## CuPt-ordered Ga2PAs(11-20) (R3m, rhombohedral), 8.0 Å thick layer
DFT-LDA results
theoretical lowest direct band-gap energy E_dir: 1.547 eV
measured: GaP0.5As0.5 (alloy, F-43m): smallest direct gap = 2.04 eV (polycrystal, 1e+17 carriers per cm³, 300 K, electroreflectance)

## InGaPAs (R3m), (11-20) surface, 4.1 Å film
GGA-PBE results
ionization potential: 5.3 eV

## rhombohedral HfTiCN (R3m, rhombohedral), neutral V_Hf, 64-atom cell, chemical potentials of the pure elements
GGA-PBE results
remark: doubtful
E_form: 5.1 eV

## orthorhombic Cu2LiNaO2 (Immm, orthorhombic)
MACE-MPA-0 (machine-learned potential) results
highest Γ-point phonon frequency of the simulation cell: 584.7 cm-1